Calculated properties

Calculations on Cr2Rh in Fd-3m with PBEsol yield a formation energy of 0.0 eV per atom.
With rSCAN, we obtain for AuNiIn in F-43m a formation energy of 0.1 eV per atom.
With r2SCAN, we obtain for MgTiAuCu in F-43m a formation energy of -0.3 eV per atom.
Calculations on Cr2Ni in Fd-3m with optPBE-vdW yield a formation energy of 0.3 eV per atom.
Calculations on CdZn3Se2Te2 in R3m with LDA (remark: doubtful: it includes the strain energy of another functional's geometry) yield a formation energy of -0.4 eV per atom.
Calculations on Ti3Co2Cu in P-3m1 with HSE06 (remark: doubtful: it includes the strain energy of another functional's geometry) yield a formation energy of -0.4 eV per atom.
With PBEsol, we obtain for V4CoZn in P4/mmm a formation energy of 0.0 eV per atom.
Calculations on GeSb2S2Te2 in R3m with vdW-DF3-opt1 yield a formation energy of -0.2 eV per atom.
Calculations on K6Au2SeS3 in R3 with PBEsol yield a formation energy of -1.0 eV per atom.
With PET-OMat-S+D3(BJ) (machine-learned potential), we obtain for BeHgZn3S5 in R3m a formation energy of -0.7 eV per atom.
Experimentally, NbNi (phase not stated) has a formation enthalpy of -45.2 kJ/mol. Calculations on NbNi in P21/m with r2SCAN yield a formation energy of -0.1 eV per atom.
Calculations on ZrVW in P4/nmm with MACE-MPA-0 (machine-learned potential) yield a formation energy of 0.1 eV per atom.